RPBE//rev-vdW-DF2 run on Zr(CH₃)F₃* + H* → ZrF₃* + CH₄* step on Al-terminated ZrAl₃(110) with the D0₂₃ structure (remark: this method puts whole depositions too far uphill) finished: ΔE of reaction with adsorbates at infinite separation = -0.03 eV
r2SCAN run on germanium-I, Ni on a lattice site, charge-neutral (remark: rough, as its electronic state depends on the k-points) finished: Ni off-site displacement Δr = 0.09 Å
r²SCAN with HSE06 band edges run on ordered In₀.₅Al₀.₅P (P-4m2), Zr substitutional on Al (remark: this method missed its lab check) finished: highest thermodynamically stable charge state = 1 e, q_min (lowest stable charge state) = -1 e
PBE0-D3(BJ)/SMD//B3LYP-D4 run on cleavage of the Si–Sb bond between Si(OH)₃ and SbH₂ by OH⁻ (aq), cluster model of antimony-doped Si, 3 extra explicit H2O, [etchant] = 1 M, associative pathway (remark: this method missed its lab check) finished: relative Gibbs energy of the pre-reactive complex (25 °C, separated reactants as zero) = -16.2 kJ/mol, Gibbs free energy change at 25 °C from the separated reactants to transition state 1 (Si-O bond-forming step) = 41.6 kJ/mol, free energy of intermediate 1 (adduct) at 25 °C with respect to the separated reactants = 7.5 kJ/mol, Gibbs energy of the 2nd intermediate with respect to the infinitely separated reactants at 25 °C (bond ruptured, new group attached to the centre) = -62.6 kJ/mol, G_rel of the 3rd TS (H transfer, T = 25 °C, zero at separated reactants) = -30.2 kJ/mol, relative free energy of the product complex (PC) at 25 °C, with the sum of the isolated reactants set to zero = -76.4 kJ/mol
r²SCAN on HSE06 geometries run on monoclinic HfO2 (P21/c), F on O's site next to Lu on Hf's site, charge -1, spin 1/2, on the O site with 3 Hf at a mean 2.08 Å, about C1 symmetry, nucleus: F with 2 Hf at 2.16 to 2.22 Å, 1 Lu at 2.23 Å and 1 O at 2.48 Å, part of the defect, 2.16 Å from the atom with the most spin finished: site spin magnetisation (Voronoi-cell integration) = 0.009 electrons
r2SCAN run on Zr substituting for W in amorphous W₅₀Si₂₀N₃₀, averaged over the different sites (remark: not checked against measurements; a learned potential made the glass) finished: energy of substitution with Zr and W chemical potentials taken from the bulk elements = -1.70 eV
r²SCAN molecular dynamics run on bare NiSi(010), in the setting Pnma, whose b is the shortest axis, recoil ejection of Ni from the surface, kick along the outward normal to the Ni atom, which has 3 Ni-Ni and 4 Ni-Si bonds to the surface and lies 0.03 Å below the highest atom, 1.13 nm² cell at 0 K, one trajectory after a recoil of 7.637 eV finished: local magnetic moment in the atomic spheres of the Ni at 109.9 fs = 1.59 μB, local magnetic moment in the atomic spheres of the Ni at 141.7 fs = 1.59 μB, local magnetic moment in the atomic spheres of the Ni at 185.42 fs = 1.58 μB
transition-state theory on ωB97M-V//r²SCAN+rVV10 run on 3C-SiC(001)-2×1 with the rest of the surface covered by H, reaction CH3* + H* → CH2* + H2(g) (elimination from an adsorbed fragment; the group's H leaves with the other site's H) at the two atoms of one dimer (Si-CH3 and Si-H), 1.52 nm² slab cell (remark: not checked against measurements; a spin crossing wasn't calculated) finished: log₁₀ of the first-order rate constant for barrier crossing at 1100 °C, in s⁻¹ = 0.3, log₁₀ of the first-order rate constant for barrier crossing at 1350 °C, in s⁻¹ = 2.5, log₁₀ of the first-order rate constant for barrier crossing at 1600 °C, in s⁻¹ = 4.2
PBEsol on HSE06 geometries run on BN (boron nitride) (F-43m), Ti substitutional on B, charge 0, spin 1/2, about D2d symmetry, nucleus: Ti with 4 N at 1.85 Å, part of the defect and with the most spin (remark: transition-metal guests' couplings missed their lab check; much of the isotropic part may be the PAW potential's error; the orbital term is left out, and may be large) finished: ⁴⁷Ti isotropic hyperfine coupling constant = 25.7 MHz
RPBE//rev-vdW-DF2 run on CH3O adsorbed on Ru(10-15) precovered with 1.8 (Cp) per nm², 1.69 nm² cell (remark: the same calculation in rev-vdW-DF2 missed its lab check on clean surfaces; the clean surface's cell may differ in width) finished: ΔE_ads relative to the clean surface (positive = weaker adsorption) = 0.15 eV
PBEsol ΔSCF on HSE06 geometries run on a-HfO₂/a-InGaZnO₄ stack, Hf atom (bonded to 8 O at 2.09 to 2.75 Å; 1.8 Å from the defect's centre; 1.2 Å into the amorphous HfO2 from the interface) at an O vacancy (charge +2; 1.9 Å into the amorphous HfO2 from the interface) in a stack (remark: atoms' shifts narrowly missed their lab check; one small model of the interface; includes a wider rearrangement of the stack; atoms move off their sites; the defect has rebonded away from its first site; the frozen core made Hf's shifts 21% too large in test molecules) finished: XPS binding-energy shift of Hf 4f from the same atom's defect-free value = 0.59 eV, initial-state component of the Hf 4f CLS vs. the same atom in the defect-free cell = 0.66 eV, ΔE_B^final(Hf 4f), screening term only, vs. the same atom without the defect = -0.07 eV
optB88-vdW//rev-vdW-DF2 run on Si₂H₆(ads) → SiH₃SiH₂(ads) + H(ads) on MoSi₂(112) (tetragonal, Si termination, I precoverage 5.6 nm⁻²), simulation cell of 1.24 nm² in the surface plane (remark: the same calculation in rev-vdW-DF2 missed its lab check on clean surfaces' barriers; the barrier may be far too high, as the path may not begin at the reactant's lowest pose; the surface itself rearranges; the layer rearranges into a higher form than its reference, and a lower one may exist; the search may have missed a lower arrangement of the layer) finished: TS energy vs. gas-phase reactant = 0.49 eV, change in apparent activation energy relative to the clean surface, both measured from the gas phase = 0.46 eV
rev-vdW-DF2 run on bare rutile TiO2(110), ordered monolayer of the thiol C11H22S (R-SH → RS* + H*, R = undec-10-enyl, H* on a surface anion), 5.23 molecules per nm², 2 per cell (remark: this kind of calculation missed its lab check; sensitive to the slab's thickness; not every molecule is bonded to the surface; protons moved, so the layer isn't quite the equation's product) finished: z_max(molecules) − z_max(uncoated surface), excluding H atoms = 14.1 Å
RPBE//rev-vdW-DF2 run on boron-assisted abstraction IrCl₃* + B* → IrCl₂* + BCl* on Ir(111) precovered with 21.3 B per nm², simulation cell of 1.03 nm² in the surface plane (remark: the surface itself rearranges; it may split as it lands; the saddle has no imaginary mode on a rigid slab; the layer rearranges into a higher form than its reference, and a lower one may exist; the search may have missed a lower arrangement of the layer; the barrier may be too low, as DFT didn't follow the whole path; the top lies below the separated reactants or products) finished: E_a relative to separately adsorbed reactants = -0.11 eV
HSE06 (relaxed in HSE06) run on interstitial H in amorphous In-Ga-Sn oxide (In:Ga:Sn = 4:1:1), 155-atom sample no. 2 (remark: a learned potential made the glass; not checked against measurements; the RPA puts such levels lower in energy) finished: E_c − E(+1/-1) between the ground-state sites of the two charge states (q = -1: hydride only) = -1.07 eV, depth of the thermodynamic transition level ε(+1/-1) below the CBM, using the most stable site for each charge = -0.48 eV
DD-r²SCAN run on cubic calcium fluoride, interstitial H, spin-polarized, total moment 0 μB at charge state +1 and 1 μB at charge state 0 (remark: one charge is never the lowest (negative U); one vibration describes it poorly; from an extrapolated curve; such values missed their lab check) finished: S_HR in charge state 0, from the geometry of charge state +1 = 170
ωB97M-V//ωB97X-D3(BJ) run on the gas-phase dissociative ionization e⁻ + Fe(CO)4(NMe3) → Fe(CO)4 + NMe3⁺ + 2 e⁻ (remark: not checked against measurements; the double hybrid and the other functionals disagree; a ground state's spin is unsure) finished: 0 K thermochemical limit for the reaction = 8.75 eV
transition-state theory with Eckart tunneling on r²SCAN-D4//ωB97X-D3(BJ) run on formation of RhH₂Cl(PF₃)₃ from RhH(PF₃)₃ and HCl by gas-phase oxidative addition (remark: the same calculation in ωB97M-V missed its lab check on rates; may be far slower at low pressure) finished: log₁₀[k_∞(100 °C)/(cm³ molec⁻¹ s⁻¹)] = -13.5, log₁₀[k_∞(200 °C)/(cm³ molec⁻¹ s⁻¹)] = -13.5, log₁₀[k_∞(300 °C)/(cm³ molec⁻¹ s⁻¹)] = -13.4, log₁₀[k_∞(400 °C)/(cm³ molec⁻¹ s⁻¹)] = -13.4
transition-state theory on HSE06-D3(BJ)//r²SCAN+rVV10 run on hydroxylated α-cristobalite SiO₂(101) (single silanols, 4.9 OH/nm²), reaction O-Y(MeCp)2* + H2O → O-Y(MeCp)(OH)* + MeCpH (co-reactant's ligand exchange; following O-H* + Y(MeCp)3 → O-Y(MeCp)2* + MeCpH; the grafted Y is bonded to one O and one OH of the surface), periodic cell with a 1.63 nm² cross section (remark: r2SCAN+rVV10 missed its lab check on barriers; the products lie above the transition state) finished: log_10 r for barrier crossing from the gas phase (r in s⁻¹ per unoccupied site, p = 1 Torr, T = 200 °C) = 3.5, log_10 r for barrier crossing from the gas phase (r in s⁻¹ per unoccupied site, p = 1 Torr, T = 300 °C) = 3.3, log_10 r for barrier crossing from the gas phase (r in s⁻¹ per unoccupied site, p = 1 Torr, T = 400 °C) = 3.1, base-10 logarithm of the forward reaction rate constant (s⁻¹) from the adsorbed complex at 100 °C = 1.2, base-10 logarithm of the forward reaction rate constant (s⁻¹) from the adsorbed complex at 200 °C = 3.5, base-10 logarithm of the forward reaction rate constant (s⁻¹) from the adsorbed complex at 300 °C = 5.0
r2SCAN run on PdSi (palladium monosilicide) (Pnma), freestanding 1.21 nm (010) film, thickness of 7 atomic planes finished: relaxed interlayer distance between layers 1 and 2 from the top = 1.568 Å, relaxed interlayer distance between layers 2 and 3 from the top = 1.729 Å, relaxed interlayer distance between layers 3 and 4 from the top = 1.708 Å
RPBE run on single Ni adatom at a densely packed step edge of Nb(110) (remark: the slab's magnetism may be an artefact) finished: step-foot site energy referenced to the terrace = -0.445 eV
DD-r²SCAN run on diamond cubic silicon, Se on a lattice site complexed with interstitial O, charge-state-specific ground-state geometry finished: (+/2+) CTL above the VBM = 0.49 eV, pressure coefficient of the energy separation from the VBM up to the (+2/+1) level = -2 meV/GPa, shift per unit pressure of the (+2/+1) trap depth measured from the conduction band edge, E_C − E_T = -15 meV/GPa
rev-vdW-DF2//r²SCAN+rVV10 run on slab of GaN(0001) passivated with NH₂ on ¾ of its uppermost Ga atoms and NH₃ on the remaining ¼, at an added HCl coverage of 7.6 per nm², removal of one surface atom as NH3(g), lateral cell area of 1.05 nm² (remark: not checked against measurements; a rebuilt layer, which a real surface needn't reach; an upper bound; the polar slab has an unscreened field) finished: removal energy of the most easily removed site found, with surface species providing any ligands = 1.02 eV
HSE06 + transition-state theory with r²SCAN prefactors run on interstitial hydrogen in amorphous indium tin zinc oxide (In:Sn:Zn = 1:1:1), averaged over samples (remark: a learned potential made the glass; the activation energy is too high, to judge by measurements on In-Ga-Zn oxides) finished: log10 of the effective defect diffusivity in cm²/s at 100 °C, Fermi level at the conduction band minimum, including trapping at charge -1 = -19.3, log10 of the effective defect diffusivity in cm²/s at 200 °C, Fermi level at the conduction band minimum, including trapping at charge -1 = -15.6, log10 of the effective defect diffusivity in cm²/s at 300 °C, Fermi level at the conduction band minimum, including trapping at charge -1 = -13.2, log10 of the effective defect diffusivity in cm²/s at 400 °C, Fermi level at the conduction band minimum, including trapping at charge -1 = -11.5